First-principles data

hybrid DFT (HSE06) gives InBO3 (P-31c, #163) an E_f of -2.12 eV/atom.